When an O atom (bonded to 1 In and 2 Ga; 2.78 Å from the defect) at interstitial H (charge +1; as a hydroxyl; nearest metals Ga at 2.3 Å, Zn at 2.5 Å, In at 2.6 Å, Ga at 2.8 Å and Zn at 3.4 Å) in amorphous InGaZnO4 of low density (5.24 g/cm³) is calculated with LAK on r2SCAN geometries (remark: such values missed their lab check; a learned potential made the glass; includes a lasting rearrangement of the glass), the nuclear quadrupole coupling constant C_Q of ¹⁷O is 5.35 MHz.